Formula	Space group	Theory	Result
rhombohedral lithium bismuthate	R-3c	LDA	electron effective mass 0.56 m_e
tetragonal potassium tetrafluoroscandate	I-4m2	PET-MAD-S 1.6 (machine-learned potential)	lowest optical phonon at the zone centre (negative if imaginary) -159.6 cm⁻¹